When BaPbSnO4 [Cmc21] is calculated with hybrid DFT (HSE06), the density ρ is 7.714 g cm⁻³, the avg. NN distance r_NN is 2.161 Å, the lattice parameter a is 5.815 Å, the unit-cell edge length b is 13.27 Å, the c is 5.883 Å and the average nearest-neighbor distance at the 8-coordinate Pb site is 2.783 Å.

We ran MACE-MPA-0 (machine-learned potential) on Cd2Ru3O8 [C2/m] and found that its lowest zone-center optical phonon frequency (negative if imaginary) is 73.46 cm⁻¹.

We ran hybrid DFT (HSE06) on Tl6WO12 [R-3] and found that its density ρ is 10.37 g cm⁻³, its avg. NN distance r_NN is 2.042 Å, its lattice parameter a is 9.735 Å, its c is 9.378 Å and its average nearest-neighbor distance at the 7-coordinate Tl site is 2.359 Å.

When MgYAu2 [P63/mmc] is calculated with WC, the E_form is -0.8 eV per atom.

When GaAl4B3N8 [P3m1] is calculated with r²SCAN+D3(BJ), the conduction-band effective mass is 0.88 m₀.

When V2IrNi2Si4 [P3m1] is calculated with SCAN, the E_form is -0.3 eV per atom.

We ran SG4 on Sn5CdTe6 [C2/m] (+3% strain applied along the [010] axis) and found that its volume is 30 Å³/atom.

When NaAgTlPO4 [I-4] (keeping the KNaTlPO4 lattice) is calculated with DFT (LDA), the conduction-band effective mass is 0.65 m₀.